Simulation summary

- HfZrCuZn (No. 99): r2SCAN meta-GGA states at Fermi level with spin-orbit coupling 0.72 per eV per atom, cohesive energy with spin-orbit coupling 4.43 eV/atom